{"compound": "Ca2Mg3Ir", "space_group": "P63/mmc", "method": "r2SCAN", "Im ε_inter at ħω = 3 eV": 6.8, "Im ε_inter at ħω = 5 eV": 2.2}